Computed values

Task: estimate the RPBE result for titanium orthosilicate (C2, monoclinic) ((001) biaxial strain, ε = +2%) (remark: doubtful).
Answer: hole mass (harmonic mean over directions) 1.876 m_e

Task: estimate the PBE+D2 result for Al3PAsSb (P3m1, trigonal) (external pressure of 8 GPa) (remark: doubtful: the gap is so narrow that the bands may be inverted).
Answer: hole mass (harmonic mean over directions) 0.263 m_e